Calculated properties

At the HSE06+D3(BJ) level, Cl substituting for Te (next to 1 As and 2 Sb) in SbAsTe3 [Pnma] (1 in 24) (remark: doubtful: it includes the strain energy of another functional's geometry) shows a substitution energy E_sub of -0.08 eV. At the HSE06 level, a neutral interstitial H atom (H_i) in AlRu4Ti5 [P4/mmm, No. 123] (40-atom supercell, referenced to the pure elements) (remark: doubtful: it includes the strain energy of another functional's geometry) shows a ΔEf of 0.23 eV. According to vdW-DF, the (110) surface of FeIr2Ni8 [C2/m] (3.4 Å film) has a magnetic moment per atom of 0.86 μB per atom. At the r2SCAN level, a neutral Sc-on-Y antisite (site 3 of 3) in Y3Sc2GaN6 [Cm] (36-atom cell, from the pure elements) shows a ΔEf of -0.30 eV. At the optPBE-vdW level, S substituting for O (S_O) in alpha-PbO2 (1 of 16 replaced) shows a calculated electronic gap between occupied and empty levels of 0.000 eV. According to r2SCAN, marcasite-type NiSe2 has a formation energy from the elements of -0.26 eV/atom. In the lab, NiSe2 (Pa-3) shows a formation enthalpy of -108.78 kJ/mol. According to r2SCAN, Cu2CaGeSe4 [I-42m, No. 121] has a volume per atom of 24.0 Å3/atom. At the MACE-MPA-0 (machine-learned potential) level, substitutional Zn (Zn_Ge) in Ge-I (1 of 54 replaced) shows a substitution energy E_sub of 0.42 eV. At the PBEsol level, a neutral In vacancy (V_In) (6-fold site) in MnIn4CuSe8 [R3m, No. 160] (28-atom supercell, referenced to the pure elements) shows a ΔEf of 2.70 eV. At the r2SCAN level, Al2GaB2P4N [Imm2, No. 44] shows a density ρ of 3.188 g cm⁻³, a ⟨dNN⟩ of 1.962 Å, a lattice parameter a of 3.445 Å, a unit cell dimension b of 17.28 Å, a lattice constant c of 4.956 Å and an average nearest-neighbor distance for nitrogen atoms of 1.572 Å. According to HSE06, a (110) film of LaCu2 (about 13 Å thick) has a D(E) averaged from about 0.2 eV below to about 0.2 eV above EF of 0.545 states/eV per atom. According to HISS, Cu4Ca2GeAs3 [C222, No. 21] has a D(E) averaged from about 0.4 eV below to about 0.4 eV above EF of 0.201 states/eV per atom. At the HSE06 level, the (10-10) surface of Al3AgSc3Ge2 [P-62m, No. 189] (17.5 Å thick layer) shows a calculated E_gap of 0.00 eV. According to HSE06, Ba substituting for La (Ba_La) in RhLaMgGe2 [I-4m2, No. 119] (1 of 5 replaced) has a D(E) averaged from about 0.4 eV below to about 0.4 eV above EF of 0.411 states/eV per atom. At the B1WC level, Gd2SiO5 [P21/c, No. 14] shows a calculated max. energy gap near EF of 6.074 eV, a calculated electronic gap between occupied and empty levels of 6.074 eV and a largest atomic spin magnetic moment of 6.835 μ_B. Experimentally, it has a band gap of 5.95 eV (monoclinic, single crystal). According to r2SCAN, the (010) surface of MgMnF4 [C2/c] (10.8 Å film) has a surface energy of 0.46 J/m^2. At the WC level, Ga6RhIr2 [P-3m1, No. 164] shows a D(E) averaged from about 0.4 eV below to about 0.4 eV above EF of 0.419 states/eV per atom. According to vdW-DF3-opt2, the (0001) surface of AgRu2Y4 [R-3m, No. 166] (7.7 Å thick layer) has a WF of 2.91 eV. According to HSE06, a neutral interstitial B atom (B_i) in Zn3AuSr [I4mm, No. 107] (25 atoms per supercell) has a D(E) averaged from about 0.4 eV below to about 0.4 eV above EF of 0.394 states/eV per atom. According to PBE0, KLiPdCl6 [P312] has a calculated max. energy gap near EF of 3.570 eV and a calculated electronic gap between occupied and empty levels of 3.570 eV. At the r²SCAN+rVV10+SOC level, Se substituting for Te (Se_Te) in NbAu3Te4 [P-43m, No. 215] (1 of 16 replaced) (remark: doubtful: it includes the strain energy of another functional's geometry) shows a substitution energy E_sub of -0.18 eV. According to SevenNet-l3i5 (machine-learned potential), CuPtNi7 [Fmm2, No. 42] has a formation energy from the elements of -0.03 eV/atom. At the r2SCAN level, the (110) surface of Ag2Cu7 [Immm] (6.3 Å film) (remark: doubtful) shows a D(E) averaged from about 0.2 eV below to about 0.2 eV above EF of 0.300 states/eV per atom. At the r²SCAN+D3(BJ)-ATM level, the (001) surface of roterbärite (BiPdCuSe3) (20.0 Å thick layer) shows an electron affinity (EA) of 4.54 eV. According to r2SCAN, Sb substituting for Ta in TaAs [I41md] (1 in 18) has a substitution energy E_sub of 4.55 eV. At the r²SCAN+SOC level, the (11-20) surface of TlKCl2 [R3m, No. 160] (4.3 Å thick layer) shows an electron affinity (EA) of 1.67 eV. At the r2SCAN level, Ba substituting for Sr (Ba_Sr) in ZnRh2Sr3 [R-3c, No. 167] (1 of 12 replaced) shows a D(E) averaged from about 0.4 eV below to about 0.4 eV above EF of 0.427 states/eV per atom. According to HSE06, the (010) surface of imiterite HgAg2S2 (7.9 Å thick layer) has a ⟨dNN⟩ of 2.457 Å, a distance between the top and bottom atomic planes of the slab of 6.274 Å and a closest atom–atom distance of 2.383 Å. According to HSE06, vanadium substituting for Ti in TaTi2Sc3N6 [C2/m, No. 12] (1 of 6 replaced) has a D(E) averaged from about 0.4 eV below to about 0.4 eV above EF of 0.228 states/eV per atom, a DOS spin polarization near EF of 2.27 % and a total spin magnetic moment of the cell of 2.187 μ_B. At the r²SCAN+D3(BJ)-ATM level, CsCl-type PdCa shows a volume per atom of 21.2 Å3/atom. According to LDA, the (010) surface of RhNb [P21/m, No. 11] (13.6 Å thick layer) has a WF of 4.82 eV. According to r²SCAN+SOC, the (110) surface of AgY2Mg [P4/mmm, No. 123] (7.8 Å thick layer) has a D(E) averaged from about 0.2 eV below to about 0.2 eV above EF of 1.179 states/eV per atom.